[DFT-r2SCAN] cubic IrAsSe (P2_13): B/G ratio = 1.51, longitudinal wave velocity = 5.41 km s⁻¹, shear-wave speed cs = 3.20 km s⁻¹, mean sound speed = 3.55 km s⁻¹, Debye temperature TD = 405 K, κ_min = 0.97 W m⁻¹ K⁻¹
[r2SCAN+rVV10] tetragonal Eu4Bi2O (I4/mmm) (remark: metallic, and in good metals electrons carry most of the heat): B/G ratio = 1.62, longitudinal wave velocity = 3.20 km s⁻¹, shear-wave speed cs = 1.86 km s⁻¹, mean sound speed = 2.06 km s⁻¹, Debye temperature TD = 200 K, κ_min = 0.41 W m⁻¹ K⁻¹
[DFT-r2SCAN] orthorhombic Mn5Co (Cmmm) (remark: metallic, and in good metals electrons carry most of the heat): B/G ratio = 1.50, longitudinal wave velocity = 5.11 km s⁻¹, shear-wave speed cs = 3.04 km s⁻¹, mean sound speed = 3.36 km s⁻¹, Debye temperature TD = 420 K, κ_min = 1.1 W m⁻¹ K⁻¹
[DFT-r2SCAN] tetragonal Nb2MoRh (P4/mmm) (remark: metallic, and in good metals electrons carry most of the heat): B/G ratio = 3.06, longitudinal wave velocity = 5.77 km s⁻¹, shear-wave speed cs = 2.75 km s⁻¹, mean sound speed = 3.10 km s⁻¹, Debye temperature TD = 364 K, κ_min = 0.98 W m⁻¹ K⁻¹